First-principles data

formula; theory; remark; desorption rate constant at 200 °C, log10(k/s⁻¹); desorption rate constant at 300 °C, log10(k/s⁻¹); desorption rate constant at 400 °C, log10(k/s⁻¹)
SiF2 adsorbed on Mo(110); detailed balance with unit sticking on rev-vdW-DF2; this method missed its lab check on binding energies; -8.2; -3.9; -1.0